When the reaction Ir(C2H4)2(Cp)* + O* → Ir(C2H4)2* + cyclo[CH(O)CHCHCHCH]* on Ir(111) is calculated with RPBE//rev-vdW-DF2 (remark: this method puts whole depositions too far uphill), the reaction energy with each species adsorbed separately is -1.40 eV.

When the reaction Ti(NH)F* → Ti(NH)* + F* on N/Ti-terminated TiN(100) is calculated with rev-vdW-DF2 (remark: this method missed its lab check), the activation energy from the adsorbed reactant is 2.07 eV.

When an In atom (bonded to 6 O at 2.05 to 2.44 Å) in amorphous In-Ga-Zn oxide (In:Ga:Zn = 3:2:1) (defect-free, quenched sample 2) is calculated with LAK on r2SCAN geometries (remark: such values missed their lab check, which had only other elements; a learned potential made the glass; the sign means little, as η is near 1), the ¹¹⁵In NQCC (C_Q) is 324 MHz.

When the reaction CH3CH2CH3* → CH3CH2CH2* + H* on Al-terminated γ-TiAl(110) is calculated with harmonic transition-state theory on RPBE//rev-vdW-DF2, the reactive sticking coefficient at 300 °C (log10) is -18.2.

When v(Si)–O(N) in beta-Si3N4 (charge -3, Cs symmetry, atom: the defect's O, with 2 Si as neighbours) is calculated with r²SCAN (remark: further local modes may be missing), the maximum eigenvalue of the atom's 3×3 on-site Hessian block (all other atoms frozen) is 50.4 eV/Å², the on-site force constant along the intermediate principal axis (all other atoms fixed) is 16.0 eV/Å² and the on-site IFC (softest axis, other atoms fixed) is 6.98 eV/Å².

When an O atom (bonded to 4 Zn at 1.90 to 2.04 Å) in non-crystalline InGaZnO4 (undefected host, quenched structure no. 2) is calculated with HSE06 on r2SCAN geometries (remark: such values missed their lab check; a learned potential made the glass), the ¹⁷O QCC (C_Q) is 2.42 MHz.

We ran scalar-relativistic CCSD(T) on the Br + Pt system (two neutral atoms in free space) (head-on impact, CM-frame energies, lowest electronic state obtained) (remark: not checked against measurements; lacks spin-orbit coupling, which matters here) and found that its closest-approach distance at 1 eV is 1.809 Å, its closest-approach distance at 3 eV is 1.740 Å, its closest-approach distance at 10 eV is 1.600 Å, its closest-approach distance at 30 eV is 1.410 Å and its closest-approach distance at 100 eV is 1.165 Å.

When the S–vacancy pair moving on the O sublattice in α-quartz SiO2 [P3_221, No. 154] (path: the lowest for long-range travel along one line, charge 0) is calculated with PBEsol (remark: not checked against measurements), the migration energy barrier is 4.43 eV.

We ran HISS on O_i in amorphous Ga2O3 (peroxide configuration when the defect charge is 0, one O coordinated to Ga at 1.89 and 2.02 Å, the other to Ga at 1.88 and 2.05 Å, Fermi energy at the conduction band edge, relative to ½O2) (remark: a learned potential made the glass; not checked against measurements, and a related check on crystals missed; a single hole may be bound too weakly; one site in one model) and found that its energy of formation for charge state -1 is -0.15 eV.

We ran r2SCAN+rVV10 on the reaction O-H* + MgCp2 → O-Mg(C5H5)* + CpH (first ligand exchange) on Si(100)-2×1 saturated with coadsorbed OH and H (one pair per dimer, all OH on one side of the row) (in-plane supercell area of 1.18 nm²) and found that its outward dipole change Δμ per cell (TS − initial surface) is -0.25 e Å, its TS partial charge on the reacting H atom (Hirshfeld partitioning) is 0.07 e, its TS partial charge on the reacting Mg atom (Hirshfeld partitioning) is 0.46 e and its Δμ_z per cell (z outward, surface after the step minus surface before, any gaseous product removed) is -0.17 e Å.

We ran DD-RSH-CAM on the point defect Fe(Ga) in GaAs (remark: this method missed its lab check) and found that its most positive stable charge state is 0.00 e and its lower limit of the stable charge states is -1 e.

When the reaction Mo(MeCp)(CO)2(NO) → Mo(MeCp)(CO)(NO)* + CO (Mo(MeCp)(CO)2(NO) = dicarbonyl(methylcyclopentadienyl)(nitrosyl)molybdenum) at a full inhibitor layer of acetylacetone (enol) (bound by Hacac + OH* → C5H7O2* + H2O; 3.6 per nm²), less one molecule per cell, on amorphous Al2O3 with 7.2×10¹⁴ OH/cm² (A = 1.11 nm² per cell) is calculated with r2SCAN+rVV10 (remark: one patch of a glass that a learned potential made; the slab has a lower form), the reacting Mo–O bond distance at the saddle point is 2.16 Å and the reacting Mo–C bond distance at the saddle point is 2.70 Å.

We ran PBE0-D3(BJ)//ωB97X-D3(BJ) on gaseous SiClBr2I (name: dibromochloroiodosilane) and found that its ionization energy without geometry relaxation is 9.75 eV and its first adiabatic ionization energy is 9.58 eV.

When ion-pair production in the gas phase (e + WF5 → WF4⁺ + F⁻ + e) is calculated with ωB97M-V//ωB97X-D3(BJ) (remark: not checked against measurements), the 0 K thermochemical threshold energy is 10.32 eV.

When the reaction Al(CH3)2Cl* → Al(CH3)Cl* + CH3* on Al/Ni-terminated NiAl(110) is calculated with harmonic transition-state theory on RPBE//rev-vdW-DF2, the log10 of the forward rate coefficient in s⁻¹ at 200 °C is 9.2, the log10 of the forward rate coefficient in s⁻¹ at 300 °C is 9.8, the log10 of the forward rate coefficient in s⁻¹ at 400 °C is 10.2, the log10(k_rev/s⁻¹) at 300 °C, per site at unit coverages is 11.3 and the reactive sticking coefficient at 300 °C (log10) is -5.8.

We ran LDA on ZrO2 (monoclinic, P21/c) (polar-phase (101) in-plane lattice, ε_∥ = +1%, this phase in its lowest-energy epitaxial orientation) (remark: not checked against measurements) and found that its shortest edge length of the pseudo-cubic unit cell is 4.995 Å, its intermediate pseudocubic lattice constant is 5.066 Å and its longest pseudocubic lattice parameter is 5.279 Å.

When H(i)–v(Si) in zinc-blende Si0.5Ge0.5 [F-43m, No. 216] (an ordered alloy, charge -1, spin 1, about C3v symmetry, nucleus: Si with 4 Ge at 2.40 Å, 6.14 Å from the atom with the most spin, mean of 3 alike) is calculated with DD-PBE0 on HSE06 geometries (remark: the isotropic part lacks core polarization), the Si-29 contact hyperfine constant is -4.39 MHz and the ²⁹Si anisotropic HFCC A_aniso (A∥ = A_iso + 2A_aniso) is -0.68 MHz.

We ran HISS on near-interface Si dangling bond (back bonds: 2 Si, 1 O) in a Hf0.5Zr0.5O2/SiO2/Si(001) stack (0.5 Å into the Si from interface 4, the lower (001) face of Si against SiO2, Fermi level at the VBM of Si, against H2 molecules) (remark: one site in one model; not checked against measurements) and found that its defect formation energy at charge +1, measured from the H-passivated configuration of the site is 1.08 eV, its defect formation energy at charge 0, measured from the H-passivated configuration of the site is 1.44 eV and its defect formation energy at charge -1, measured from the H-passivated configuration of the site is 2.89 eV.

We ran rev-vdW-DF2 on 4 ML WS2 with layer sequence (AbA)(BcB)(CaC)(BcB) (sites labeled bottom to top, uppercase for anions and lowercase for cations) (remark: not checked against measurements) and found that its absolute VBM position (referenced to the vacuum above) is -5.355 eV and its energy of the conduction band bottom with the top-side vacuum level set to zero is -4.236 eV.

When the gas-phase dissociative electron attachment e⁻ + FeCpEt(CO) → FeEt(CO) + Cp⁻ is calculated with ωB97M-V//ωB97X-D3(BJ) (remark: not checked against measurements; a ground state's spin is unsure), the 0 K thermochemical threshold energy is 1.35 eV.

When the point defect As(O) in baddeleyite-type HfO2 (O sublattice position coordinated by 3 Hf atoms, mean separation 2.08 Å, total spin magnetization 0 μB (charge state +7), 1 μB (charge state +6)) is calculated with HISS (remark: it has rearranged away from the named sites; one charge is never the lowest (negative U); an unsure charge correction; such values missed their lab check), the vertical emission energy for radiative electron capture at charge state +7 is 1.31 eV and the optical ionization energy (vertical) for electron detrapping from charge +6 is 6.31 eV.

When fcc Rh(110) with one adsorbed O atom per cell (123 Å² surface cell) is calculated with r2SCAN + Boltzmann transport (remark: this method missed its lab check), the 1 - p (0 for a specular surface) is 0.596, the Δρ·d per surface, thick-film limit, averaged over current directions is 3.56 μΩ cm nm, the resistivity size-effect coefficient per surface, Δρ × t, thick-film limit, transport along [1-10] is 2.92 μΩ cm nm, the resistivity size-effect coefficient per surface, Δρ × t, thick-film limit, transport along [001] is 4.21 μΩ cm nm, the diffuse scattering cross section per defect is 10.9 Å² and the excess ρ·t over the clean surface for a normalized defect density of 1 nm⁻² is 0.65 μΩ cm nm.

When the gas-phase reaction Fe(vtms)(CO)4 → Fe(vtms)(CO)3 + CO (vtms: vinyltrimethylsilane) is calculated with ωB97M-V//PBE0-D3(BJ) (remark: this method missed its lab check; a ground state's spin is unsure), the bond strength as the dissociation enthalpy at T = 298 K is 113.0 kJ/mol, the Gibbs free energy change of the reaction at 298 K and 1 bar is 68 kJ/mol, the Gibbs free energy change of the reaction at 500 K and 1 bar is 37 kJ/mol and the Gibbs free energy change of the reaction at 700 K and 1 bar is 6 kJ/mol.

We ran r2SCAN+rVV10 on NaCl-type MgO with 8 Sr substituted for Mg per 16 formula units (single stress-free SQS cell, P1, axes a_pc ≤ b_pc ≤ c_pc) (remark: not checked against measurements) and found that its a is 4.638 Å, its cell length b is 4.848 Å, its c is 5.012 Å, its cell volume per formula unit is 28.15 Å³ and its largest deviation of α, β or γ from 90° is 1.7 °.

We ran RPBE on the point defect W(Al) in Ru2Al3 [I4/mmm, No. 139] (Al site, Wyckoff 4e) (remark: not checked against measurements) and found that its formation energy relative to the most stable W site in the extreme Ru-rich limit, where a native defect has zero formation energy is 0.50 eV, its formation energy relative to the most stable W site in the extreme Al-rich limit, where a native defect has zero formation energy is 0.50 eV and its formation energy above that of the most favorable W site, for chemical potentials at the middle of their allowed range is 0.50 eV.

When decomposition of adsorbed Mo(CH2CHCH2)3 to adsorbed Mo(CH2CHCH2)2 and adsorbed CH2CHCH2 on the Mo(110) surface is calculated with harmonic transition-state theory on r2SCAN+rVV10//rev-vdW-DF2 (remark: the same calculation in rev-vdW-DF2 missed its lab check on barriers), the log10 of the forward rate coefficient in s⁻¹ at 200 °C is 12.2, the log10 of the forward rate coefficient in s⁻¹ at 300 °C is 12.3, the log10 of the forward rate coefficient in s⁻¹ at 400 °C is 12.4 and the log10(k_rev/s⁻¹) at 300 °C, per site at unit coverages is 0.2.

We ran ωB97M-V//ωB97X-D3(BJ) on dissociative electron attachment to gas-phase LaCl3(NH3) producing LaCl3⁻ and NH3 (remark: not checked against measurements) and found that its 0 K thermochemical threshold energy is -0.12 eV.

When the Ni + Ag system (two neutral atoms in free space) (energetically lowest electronic state obtained) is calculated with scalar-relativistic r2SCAN, the highest occupied molecular orbital (HOMO) energy at r = 1.3 Å is -4.01 eV, the highest occupied molecular orbital (HOMO) energy at r = 1.4 Å is -4.06 eV, the highest occupied molecular orbital (HOMO) energy at r = 1.5 Å is -3.98 eV, the highest occupied molecular orbital (HOMO) energy at r = 1.6 Å is -3.92 eV, the highest occupied molecular orbital (HOMO) energy at r = 1.8 Å is -3.56 eV and the highest occupied molecular orbital (HOMO) energy at r = 2 Å is -3.80 eV.

We ran r²SCAN on an In atom (bonded to 5 O; 2.40 Å from the defect) at interstitial H (charge -1; as a hydroxyl; nearest metals Ga at 2.4 Å, In at 2.4 Å, Ga at 2.6 Å, Ga at 2.7 Å and Ga at 3.3 Å) in amorphous 1:4:1 indium-gallium-zinc oxide (remark: not checked against measurements; a learned potential made the glass; metals trap two of the electrons, and in HSE06 such forms are almost never as stable as charge +1; includes a lasting rearrangement of the glass; without the cell's charged background, about 0.2 eV higher per unit of positive charge; with the core hole its sign may differ) and found that its initial-state indium 1s core-electron binding energy minus its mean value in the film without defects is 0.32 eV and its initial-state In 1s core-level binding energy shift relative to the same atom in the defect-free structure is 0.63 eV.

When calcium-doped wurtzite ZnO (4.17% of cation sites) (fully relaxed, single Zn46Ca2O48 SQS) is calculated with r²SCAN (remark: not checked against measurements), the static dielectric tensor component ε_11 = ε_22 at constant strain (3 ∥ c) is 8.71 and the static relative permittivity ε_r along c at constant strain is 9.65.

When F trapped at a vacancy of Nb in NbAl3 [I4/mmm, No. 139] (fluorine with 2 Al in its first coordination shell) is calculated with r²SCAN, the minimum F-Al distance is 1.93 Å and the F offset from the closest perfect-lattice Nb position (a vacancy) is 1.40 Å.

When O-site vacancy in 2:1 In:Zn amorphous oxide (cation atomic ratio) (sample #1, 168 atoms) is calculated with HISS + transition-state theory with r2SCAN prefactors (remark: a learned potential made the glass; not checked against measurements), the defect diffusivity at 100 °C in charge state +2, as log10(D in cm²/s) is -13.1, the defect diffusivity at 200 °C in charge state +2, as log10(D in cm²/s) is -10.3, the defect diffusivity at 300 °C in charge state +2, as log10(D in cm²/s) is -8.6 and the defect diffusivity at 400 °C in charge state +2, as log10(D in cm²/s) is -7.4.